Calculated properties

* hydroxylated monoclinic HfO2(-111), with 2.3 terminal OH and 2.3 bridging OH per nm², reaction O-[C3H9Si]* + MoCl5 → O-MoCl4* + [C3H9Si]Cl at a full inhibitor layer of (dimethylamino)trimethylsilane (bound by SiMe3(NMe2) + H* → SiC3H9* + C2H7N; 3.1 per nm²), less one molecule per cell,, 1.31 nm² cell: rev-vdW-DF2//r2SCAN+rVV10 (remark: not checked against measurements; other bonds change too; the reference layer relaxed to a lower form) ΔE_TS (vs. separated reactants) -0.23 eV, activation energy from the adsorbed state 0.73 eV, reaction energy to the adsorbed products, relative to the separated reactants -1.95 eV, E(separated products) − E(separated reactants) -1.76 eV